PET-OMAD-S (machine-learned potential) run on Nb13W3 [Amm2], V(Nb)× (site 7 of 7), 32-atom supercell, Nb-rich conditions finished: E_f = 2.78 eV
rVV10 run on ordered SnS1.2Se0.8 [P-3m1], S(i)×, vs. pure elements, 45 atoms/cell finished: E_f = 0.78 eV
DFT-HSE06 run on Pd6AuAg [P4/mmm], Pd(Ag)×, vs. pure elements, 32 atoms/cell (remark: doubtful: it includes the strain energy of another functional's geometry) finished: E_f = 0.28 eV
DFT-HSE06 run on ordered PbSe0.375Te0.625 [Pmm2], V(Te)× (site 1 of 3), vs. pure elements, 32 atoms/cell finished: E_f = 2.19 eV
DFT-r2SCAN run on Zr2O [P-3m1], O(i)×, 27-atom supercell, O-rich conditions finished: E_f = -5.82 eV
r2SCAN+D3(BJ) run on Ga8TeSe4S3 [P3m1], neutral Ga-on-Se antisite (site 2 of 4), 48-atom cell, from the pure elements finished: E_f = 3.39 eV
r2SCAN+D3(BJ)-ATM run on Cs2SbSnH [P-1], Cu(i)×, vs. pure elements, 30 atoms/cell (remark: doubtful: it includes the strain energy of another functional's geometry) finished: E_f = 1.48 eV
PET-OMat-S (machine-learned potential) run on Li2MgRuO4 [P2/m], neutral Mg-on-Li antisite (site 1 of 2), 32-atom cell, from the pure elements finished: E_f = -0.90 eV